[RPBE//rev-vdW-DF2] reaction Mo(EtCp)* + O* → Mo* + cyclo[C(CH2CH3)(O)CHCHCHCH]* on Mo(110) (remark: this method puts whole depositions too far uphill): reaction energy (each species adsorbed separately) = 1.26 eV
[HSE06 ΔSCF on r2SCAN geometries] a-InGaZnO4 obtained at a quenching rate of 270 K ps⁻¹, In atom (with a share of the trapped electrons; neighbours O at 2.15, 2.16, 2.27, 2.34 and 2.37 Å; nearest metal Ga at 2.60 Å; 2.34 Å from the defect) at an O vacancy holding one H (charge -1; as H on metal; the missing O was bonded to 1 In, 1 Ga and 2 Zn; nearest metals Ga at 1.9 Å, Zn at 2.1 Å, In at 2.3 Å, Ga at 2.4 Å and Zn at 2.5 Å) (remark: not checked against measurements; a learned potential made the glass; metals trap two of the electrons, and in HSE06 such forms are almost never as stable as charge +1; without the cell's charged background, about 0.2 eV higher per unit of positive charge): core-level In 3d binding-energy shift (relative to its element's mean in the defect-free film) = -0.83 eV
[transition-state theory on r2SCAN+rVV10] Ru (0001), bare, reaction Ru(dmbd)(CO)3 → Ru(dmbd)(CO)2* + CO* (Ru(dmbd)(CO)3 = tricarbonyl(2,3-dimethylbutadiene)ruthenium) at a full inhibitor layer of 3-hexyne (bound by hexyne → C6H9* + ½ H2; 3.2 per nm²), A = 1.57 nm², P = 10 Pa (remark: not checked against measurements; with estimated vibrations): log10 of the net rate per site in s⁻¹, ignoring competing reactions (150 °C) = -20.1, log10 of the net rate per site in s⁻¹, ignoring competing reactions (250 °C) = -16.8, log10 of the net rate per site in s⁻¹, ignoring competing reactions (350 °C) = -14.6
[PBEsol + Landauer transport] metal-to-metal interface of fcc Rh(111) with an interfacial B dose of 12.4 × 10¹⁴ at/cm², from the lower lead upward, close-packed rows aligned, the leads mutually twinned (remark: the same calculation in r2SCAN missed its lab check on sharp joins of pure metals; an idealized interface): specific resistance = 0.688 fΩ m², mean electron reflection probability = 59.8 %, Landauer conductance per area = 0.8703 ×10¹⁵ S/m²
[a collision-limit estimate on CCSD(T)//PBE0-D3(BJ)] the gas-phase reaction GaMe2(NEt2) → GaMe(NEt2) + Me (remark: not checked against measurements): log10 of an upper bound on the high-pressure rate constant in s⁻¹ (200 °C) = -17.3, log10 of an upper bound on the high-pressure rate constant in s⁻¹ (300 °C) = -11.0, log10 of an upper bound on the high-pressure rate constant in s⁻¹ (400 °C) = -6.6
[HSE06 ΔSCF on r2SCAN+rVV10 geometries] Si(100)-(2×1), with one H on each dimer atom, C atom (in C13H17HfO; bonded to 3 H and O) of the adsorbed product of the step Si-H* + Hf(MeCp)2Me(OMe) → Si-Hf(MeCp)2(OMe)* + CH4, coverage 0.85 per nm² (remark: not checked against measurements; the product may have lower forms): core-level C 1s binding-energy shift (relative to C bonded to 3 H and O in gaseous Hf(MeCp)2Me(OMe)) = -0.35 eV
[r2SCAN on r2SCAN+rVV10 geometries] SiO2 (amorphous, low density), one Ne atom, lowest-energy solute site in one amorphous cell, centred 3 Å from the nearest atom of the solute-free host, minimum solute–host separation r(Ne–O) = 3.01 Å (remark: not checked against measurements; the glass is a bond-switching model): solution energy (from the free gas, negative if bound) = -0.06 eV
[r2SCAN] N on O's site in amorphous Ga-Zn oxide (Ga:Zn = 5:1), at an O site originally bonded to Ga at 1.87 Å, Ga at 1.93 Å, Ga at 1.95 Å (remark: a learned potential made the glass; not checked against measurements, and a related check on crystals missed; a single hole may be bound too weakly; one site in one model): effective correlation energy U = 0.21 eV
[PBEsol ΔSCF on r2SCAN geometries] monoclinic HfO2, Si_{Hf} defect, charge 0, atom: O with 3 Hf at 2.06 to 2.16 Å, 2.8 Å from the defect (remark: such values missed their lab check): core-level O 1s binding-energy shift (relative to the same site in the perfect crystal) = -0.76 eV, core-level O 1s binding-energy shift (relative to the mean over O's sites in the perfect crystal) = -0.52 eV
[r2SCAN+rVV10] a free-standing (111) film of 5 cation layers cut from polar orthorhombic (Pca21) Hf0.5Zr0.5O2, polar axis c, Hf and Zr in alternate planes, with 1 × (Cl⁻ added on the positive face and H⁺ added on the negative face) per 45 Å² cell (remark: the same calculation in HSE06 missed its lab check; sensitive to the arrangement of H; the k-mesh can miss a band edge): ionisation energy (from the bulk band edge, polarization's positive face) = 7.87 eV, ionisation energy (from the bulk band edge, polarization's negative face) = 6.44 eV
[r2SCAN with HSE06 band edges] zincblende AlP in F-43m, Mo_{Al} defect, at the chemical-potential limit giving the lowest formation energy, Δμ(Mo) = -1.16 eV, Δμ(Al) = -1.24 eV (elemental references) (remark: not checked against measurements): formation energy with Fermi level at valence band top (charge +2) = 1.54 eV, formation energy with Fermi level at valence band top (charge +1) = 1.44 eV, formation energy with Fermi level at valence band top (charge 0) = 3.06 eV, formation energy with Fermi level at valence band top (charge -1) = 5.24 eV, formation energy with Fermi level at valence band top (charge -2) = 8.24 eV, formation energy with Fermi level in mid gap = 2.58 eV
[r2SCAN+rVV10] Si0.5Ge0.5(100)-(2×1), with one F on each dimer atom, etch step (*Si)2(*SiF)GeF + F2(g) → (*Si)2GeF2 + *SiF2 (F2 breaking the Ge-Si dimer bond), at a site where one Ge atom starts bonded to F at 1.74, Si at 2.40, Si at 2.41, Si at 2.46 Å, 1.22 nm² cell (remark: one random arrangement of the alloy): zero-point correction to the reaction energy (from the separated reactants to the product) = 0.07 eV
[r2SCAN-D4//PBE0-D3(BJ)] gas-phase reaction ZrCp2(NH2)2 → ZrCp2(NH2) + NH2 (remark: not checked against measurements): bond dissociation enthalpy at 298 K = 319.9 kJ/mol
[r2SCAN+rVV10] amorphous Al2O3 with 7.2×10¹⁴ OH/cm², reaction O-H* + Mo(PhEt)2 → O-Mo(PhEt)(PhEt·H)* (Mo(PhEt)2 = bis(ethylbenzene)molybdenum) at a full inhibitor layer of aniline (bound by aniline + OH* → C6H6N* + H2O; 4.5 per nm²), 1.11 nm² supercell (remark: not checked against measurements; a structure isn't fully relaxed; a surface atom is drawn up, over an unknown barrier; from a constrained structure, not a true saddle; one patch of a glass that a learned potential made; the slab has a lower form): transition-state energy (relative to the separated reactants) = 8.81 eV, shift of the transition-state energy by the inhibitor (inhibited less uninhibited surface, each at its best site) = 8.54 eV
[ωB97M-V/SMD//B3LYP-D4] first intermediate in the aqueous cleavage of the In-As bond of In(OH)2(H2O)-AsH2 (a cluster model of InAs) by acetic acid, 3 further explicit waters, etchant at 1 mol/L, a path on which the metal first binds the new group; at this point: with the bond whole and a new group other than water on the metal: In-As Wiberg bond order (bond to the leaving group) = 0.96, intrinsic atomic orbital charge on the central In = 1.28 e, intrinsic atomic orbital charge on the leaving As = -0.15 e
[harmonic transition-state theory on r2SCAN+rVV10//rev-vdW-DF2] surface reaction (CH3)3CN(a) → CH3C(CH2)(CH3)N(a) + H(a) on the N termination of ε-TaN(10-11) (remark: the same calculation in rev-vdW-DF2 missed its lab check on barriers): log10 of the forward rate constant in s⁻¹ (200 °C) = 1.0, log10 of the forward rate constant in s⁻¹ (300 °C) = 2.9, log10 of the forward rate constant in s⁻¹ (400 °C) = 4.3, log10 of the backward rate constant in s⁻¹ (300 °C, per site at unit coverages) = -1.7